| Crystal | System | Method | Remark | E_slab+ads − E_slab − E_ads,free [eV] |
|---|---|---|---|---|
| Si(OEt)4 adsorbed on amorphous SiO2 with 4.1 OH per nm² | intact molecule, surface coverage 0.69 nm^-2 | r²SCAN+rVV10 | this method missed its lab check; one small patch, and a learned potential made the glass; the surface is metastable, as it has a lower form | -1.52 |